Calculated properties

r2SCAN meta-GGA gives CaHf₃N₄ [Cmmm, no. 65] a heat of formation of -1.85 eV/atom.
r2SCAN meta-GGA predicts that Zr₂TaC₂(10-1) [C2/c, no. 15] has a hydrogen adsorption energy calculated with the r²SCAN functional of -0.94 eV, an OH adsorption energy (r2SCAN) of -2.12 eV and an E_ads(H) − E_ads(OH) (r²SCAN) of 1.18 eV.